| Compound | Symmetry | Theory | Bulk modulus B_0 [GPa] |
|---|---|---|---|
| HgCdBe2S4 | I-42m | r²SCAN+rVV10 | 78 |
| Sn4Al2Sr3 | C2/m | DFT (r2SCAN) | 41 |
| SnIn4Se4 | Pa-3 | r²SCAN+rVV10 | 30 |
| double perovskite WNiSr2O6 | I4/m | DFT (r2SCAN) | 155 |